Formula  Space group  Case  Functional  Remark  γ_surf [J m⁻²]  lab value
rhombohedral Hg2S5Zn3(11-20) slab  R3m  7.8-Å-thick slab  DFT (LDA)  doubtful: it includes the strain energy of another functional's geometry  0.42  -
PbCdSSe  P63mc  (10-10) surface, 3.6 Å film  PET-OMat-S (machine-learned potential)  -  0.22  -
trigonal Ag2Li(0001) slab  P-3m1  13.7-Å-thick slab  PET-OMat-S (machine-learned potential)  -  0.53  -
BaSbBr  Fdd2  (010) surface, 12.8 Å film  DFT (LDA)  doubtful: it includes the strain energy of another functional's geometry  0.38  -
PtNi2  P-3m1  (10-11) surface, 8.5 Å film  EAM (force field)  -  2.36  -
rutile TiO2  P42/mnm  (001) surface, 4.4 Å film  DFT (LDA)  -  2.38  TiO2 (rutile, P42/mnm): mean surface energy 2.2 J/m² (calorimetry)
cubic TeZn(110) slab  -  6.6-Å-thick slab  DFT-PBE  -  0.26  surface energy 0.56 J/m² ((110) face, fracture energy, fracture experiments)
rhombohedral CNZr2(11-20) slab  R-3m  6.5-Å-thick slab  PET-OMAD-S (machine-learned potential)  -  3.12  -
c-Na3S4Sb(001) slab  -  17.8-Å-thick slab  DFT-PBEsol  -  0.26  -
orthorhombic Al2Ni(001) slab  Immm  16.0-Å-thick slab  DFT-PBEsol  -  1.70  -
alpha-Co(0001) slab  -  6.0-Å-thick slab  SevenNet-0 (machine-learned potential)  -  1.93  Co (β (HCP), P63/mmc): mean surface energy 2.1 J/m²
WVO4  Cmmm  (100) surface, 13.3 Å film  MACE-MPA-0 (machine-learned potential)  -  1.23  -
monoclinic MoP2(100) slab  C2/m  11.1-Å-thick slab  DFT (r2SCAN)  doubtful: it includes the strain energy of another functional's geometry  1.56  -
hcp Cu(0001) slab  P6_3/mmc  12.5-Å-thick slab  PET-OMAD-S (machine-learned potential)  -  1.63  Cu (Fm-3m): mean surface energy 1.65 J/m² (solid-vapour)
RuCuAl2  P4/mmm  (110) surface, 8.6 Å film  BLYP  doubtful: it includes the strain energy of another functional's geometry  1.09  -
chalcopyrite CuGaSe2  I-42d  (110) surface, 4.0 Å film  DFT (LDA)  doubtful: it includes the strain energy of another functional's geometry  0.51  -